{"compound": "PtPd2Ga", "space_group": "Fmmm", "method": "TM", "remark": "doubtful: it includes the strain energy of another functional's geometry", "formation energy [eV per atom]": -0.49}
{"compound": "MgTiAu4", "space_group": "Cmmm", "method": "HSE06", "formation energy [eV per atom]": -0.49}
{"compound": "Be2Pb5S5Se2", "space_group": "Cm", "method": "SevenNet-l3i5 (machine-learned potential)", "formation energy [eV per atom]": -0.56}
{"compound": "PtRu2NiGe4", "space_group": "Pm", "method": "r2SCAN", "formation energy [eV per atom]": -0.32}